* Al3PSe3 in Pc: DFT-r2SCAN net moment 0.0 μB per atom
* KAuO2 in Immm, temperature: 300: Boltzmann equation in PET-MAD, on a structure that the potential relaxed and DFT didn't mean lattice thermal conductivity at 300 K by the Boltzmann equation in a learned potential 3.98 W/(m K), lattice thermal conductivity in its best direction at 300 K by the Boltzmann equation in a learned potential 9.17 W/(m K), lattice thermal conductivity in its worst direction at 300 K by the Boltzmann equation in a learned potential 0.84 W/(m K), ratio of the best direction's lattice thermal conductivity to the worst's at 300 K by the Boltzmann equation in a learned potential 10.87, mean lattice thermal conductivity with one isotope of each element at 300 K by the Boltzmann equation in a learned potential 4.00 W/(m K), mean width of the phonons, as a share of their frequency, at 300 K by the Boltzmann equation in a learned potential 3.7 %
* LiAlSi2N4 in Pc: DFT-PBE energy of formation -1.2 eV per atom
* Li2PbGeI6 in P-1: DFT-r2SCAN net moment 0.0 μB per atom
* Pb2Th5O12 in I4/mmm: DFT-PBEsol energy of formation -3.3 eV per atom
* Lu3AuN in Pnma, no spin: DFT-r2SCAN energy of formation -1.2 eV per atom
* BaSiF6 in R-3m: DFT-r2SCAN bulk modulus 62 GPa
* BiZnF6 in R-3: DFT-PBEsol density 4.76 g/cm³, states at Fermi level 0.20 per eV per atom
* CsAl3F10 in C2/m: r2SCAN+rVV10 net moment 0.0 μB per atom
* ZnSnN2 in Pmc21: DFT-r2SCAN density 6.55 g/cm³, energy above competing phases -70 meV/atom, cohesive energy 3.67 eV/atom
* Li7Rh2Ga in Imma: DFT-PBE computed band gap 0.0 eV
* K2Pd3S4 in Fddd: r2SCAN+rVV10 net moment 0.0 μB per atom
* SrGa3Te4 in P-3m1: r2SCAN+rVV10 density 4.91 g/cm³, cohesive energy 3.38 eV/atom
* Sc2Mn2Co3Ni in P-4m2: DFT-r2SCAN net moment 1.2 μB per atom
* LiV2F6 in R3: r2SCAN+U net moment 0.6 μB per atom
* Lu2CuO4 in I4/mmm, kelvin: 600: PBEsol+DMFT at 600 K, paramagnetic lasting local moment by DMFT 0.3 μB, largest instantaneous local moment along one axis by DMFT 0.82 μB
* CsTlTe in F-43m: DFT-PBE volume 69 Å³ per atom
* K2HfSe3 in C2/c: DFT-PBE volume 33 Å³ per atom
* SiAsH in R-3: r2SCAN with spin-orbit coupling spin splitting at the valence edge in r2SCAN 0.000 meV, Rashba coefficient of the valence edge in r2SCAN 0.00 eV Å, spin splitting at the conduction edge in r2SCAN 0.000 meV, Rashba coefficient of the conduction edge in r2SCAN 0.00 eV Å, valley splitting of the valence edge in r2SCAN 0.000 meV
* MnFeO3 in C2/c: r2SCAN+U computed band gap 1.5 eV
* MnTa2O6 in C2/m: DFT-PBE largest atomic moment 4.08 μB, magnetisation 0.00 T, lead of parallel spins over the best other order -7 meV per magnetic atom
* ArFeF4 in P21/c: r2SCAN+rVV10 largest atomic moment 3.00 μB, magnetisation 0.00 T, lead of parallel spins over the best other order -33 meV per magnetic atom
* Li2ZrS3 in C2/m: DFT-r2SCAN (remark: the crystal is unstable) energy to give off solid S 1.78 eV per S atom
* Li4CO4 in Cmcm: DFT-r2SCAN net moment 0.0 μB per atom